calcium hafnium oxide (space group Cmcm), lanthanum incorporated on the calcium sublattice (La_Ca) (4-fold site), 1-in-8 replacement / r²SCAN+rVV10 / calculated maximum gap around the Fermi energy: 4.633 eV / calculated highest occupied to lowest unoccupied eigenvalue gap: 0.000 eV
Mo₃B₄ (space group Immm) / HSE06 hybrid DFT / electronic DOS in a window of about ±0.4 eV centered on the Fermi energy: 0.343 states/eV per atom
K₂Pd₃Te₄ (space group Fmmm), (001) surface plane, 20.2-Å-thick slab / HSE06 hybrid DFT / electron affinity: 2.98 eV
copper(II) niobate (space group P1̄), (100) surface plane, 7.3-Å-thick slab / r²SCAN+D3(BJ) (remark: not the ground state; doubtful: it includes the strain energy of another functional's geometry) / surface energy per unit area: 0.92 J/m2
Cu2SiTe3 (space group Cm) / HSE06 hybrid DFT / electronic DOS in a window of about ±0.4 eV centered on the Fermi energy: 0.071 states/eV per atom
Zr3Pd4Sb4 (space group I-42m), neutral Sb vacancy (site 1 of 2), 33-atom cell / GGA-PBEsol (remark: doubtful: the moment doesn't fit the electron count, so bands are partly filled on this k-mesh) / cell spin magnetic moment: 0.603 μB / max. atomic spin moment ms: 0.074 μB
Mg₂Au₃Bi (space group P4/mmm), (101) surface plane, 9.5-Å-thick slab / optB88-vdW (remark: doubtful: it includes the strain energy of another functional's geometry) / surface energy per unit area: 1.04 J/m2
HfPt4S2Se8, Sb substituting for Se (site 6 of 8) in a sheet, 1 in 16 / HSE06 hybrid DFT (remark: doubtful: the cells may differ in a second way, such as a distortion that only some of them made, so their differences needn't come from the stated change) / calculated maximum gap around the Fermi energy: 1.435 eV
Y₂AlCoIr₂ (space group C2/m) / MACE-MPA-0 (machine-learned potential) / formation energy per atom: -0.73 eV/atom
L10 manganese aluminum, magnesium incorporated on the manganese sublattice (Mg_Mn), 1-in-16 replacement / GGA-PBEsol / substitution energy: 1.24 eV
HfCu₄Zn₄ (space group I4/mmm), (100) surface plane, 8.4-Å-thick slab / r2SCAN meta-GGA / average nearest-neighbor distance ⟨dNN⟩: 2.535 angstrom / vertical distance between the film's topmost and bottommost nuclei: 6.976 angstrom / shortest interatomic distance: 2.497 angstrom
CoPt₂Pd (space group R3̄m) / PBEsol+SOC / net magnetization: 0.72 Bohr magnetons per atom